Y2GeSiO7 (No. 8), uniaxial strain ∥ [001]: +1% by PBEsol -> a 6.895 angstrom, lattice parameter b 9.004 angstrom, c lattice constant 4.895 angstrom, crystal density 4.363 g cm⁻³, mean nearest-neighbor separation 1.784 angstrom, d_min(Y–first shell) 2.204 angstrom
ordered GaTe0.5Se0.5 (No. 160), under 4 GPa by PBE+D3(BJ) -> a 3.847 angstrom, c lattice constant 23.09 angstrom, crystal density 5.824 g cm⁻³, mean nearest-neighbor separation 2.473 angstrom, d_min(Te–first shell) 2.597 angstrom, maximum first-shell Te–neighbour separation r_max 2.597 angstrom
Tb6Ni2Sn (Immm) by PBE -> a 9.290 angstrom, lattice parameter b 9.781 angstrom, c lattice constant 10.20 angstrom
ordered Ta0.6Nb0.4C (No. 8) by PBEsol -> a 12.59 angstrom, lattice parameter b 3.026 angstrom, c lattice constant 5.965 angstrom, crystal density 11.55 g cm⁻³, mean nearest-neighbor separation 2.252 angstrom, angle β between the conventional lattice vectors a and c 94.04 degrees
ordered WS1.2Se0.8 (No. 8) by r2SCAN+D3(BJ) -> a 15.82 angstrom, lattice parameter b 3.223 angstrom, c lattice constant 11.20 angstrom, crystal density 8.310 g cm⁻³, mean nearest-neighbor separation 2.435 angstrom, angle β between the conventional lattice vectors a and c 92.05 degrees
Ce2CoAgIn (No. 26), under biaxial strain of +2% in the (100) plane by PBE -> a 3.666 angstrom, lattice parameter b 7.871 angstrom, c lattice constant 8.031 angstrom, crystal density 8.052 g cm⁻³, mean nearest-neighbor separation 2.756 angstrom, d_min(Co–first shell) 2.619 angstrom
ordered Ge0.375Si0.625 (No. 156) by PBE -> a 3.927 angstrom, c lattice constant 12.97 angstrom, crystal density 3.435 g cm⁻³, mean nearest-neighbor separation 2.405 angstrom, d_min(Ge–first shell) 2.417 angstrom, maximum first-shell Ge–neighbour separation r_max 2.445 angstrom
Ti5Cr2Cu21 (No. 164) by PBE -> a 5.356 angstrom, c lattice constant 14.98 angstrom
Ag2CuAl2 (No. 71), under biaxial strain of -0.5% in the (001) plane by PBE -> a 2.966 angstrom, lattice parameter b 3.905 angstrom, c lattice constant 13.64 angstrom, crystal density 7.007 g cm⁻³, mean nearest-neighbor separation 2.678 angstrom, d_min(Al–first shell) 2.635 angstrom
Pb3Zr2TiO9 (Amm2), at 6 GPa by PBE -> a 4.043 angstrom, lattice parameter b 17.31 angstrom, c lattice constant 5.847 angstrom, crystal density 8.082 g cm⁻³, mean nearest-neighbor separation 2.069 angstrom, d_min(O–first shell) 1.855 angstrom
ordered Ba0.5Ca0.5F2 (No. 123), under biaxial strain of +3% in the (001) plane by r²SCAN -> a 4.195 angstrom, c lattice constant 5.840 angstrom, crystal density 4.094 g cm⁻³, mean nearest-neighbor separation 2.504 angstrom, d_min(F–first shell) 2.477 angstrom, maximum first-shell F–neighbour separation r_max 2.966 angstrom
In4Al2P3Sb3 (No. 156), uniaxial strain ∥ [0001]: +2.25% by PBEsol -> a 4.278 angstrom, c lattice constant 21.56 angstrom, crystal density 4.722 g cm⁻³, mean nearest-neighbor separation 2.580 angstrom, d_min(P–first shell) 2.383 angstrom, maximum first-shell P–neighbour separation r_max 2.606 angstrom